DFT results

ordered PbGe0.5Si3.5 (R3m) was studied in DFT (r2SCAN), where its density ρ equals 4.759 g/cm^3, its nearest-neighbor distance averaged over all atoms equals 2.425 angstrom, its a equals 4.059 angstrom, its c equals 50.15 angstrom and its average nearest-neighbor distance at the 4-coordinate Pb site equals 2.596 angstrom.

Within DFT (r2SCAN), zinc-blende BeSe (+0.5% biaxial strain parallel to (001)) is found to have a density ρ of 4.223 g/cm^3, a nearest-neighbor distance averaged over all atoms of 2.240 angstrom, a shortest bond length from Be to its first coordination sphere of 2.240 angstrom, a longest Be bond length in the first coordination shell of 2.240 angstrom and a lattice strain perpendicular to the (001) planes of -0.389 %. Measurements on unstrained BeSe (zincblende, F-43m) find a density of 4.32 g/cm³ (calculated density).

WAl (Cmcm) was studied in DFT-PBEsol, where its density ρ equals 11.65 g/cm^3, its nearest-neighbor distance averaged over all atoms equals 2.595 angstrom, its a equals 2.691 angstrom, its lattice parameter b equals 10.17 angstrom, its c equals 4.395 angstrom and its average nearest-neighbor distance at the 2-coordinate Al site equals 2.571 angstrom.

HfWZr2C4 (Pmmm) was studied in DFT (r2SCAN), where its density ρ equals 10.18 g/cm^3, its nearest-neighbor distance averaged over all atoms equals 2.273 angstrom, its a equals 3.245 angstrom, its lattice parameter b equals 4.580 angstrom, its c equals 6.507 angstrom and its average nearest-neighbor distance at the 6-coordinate Zr site equals 2.295 angstrom.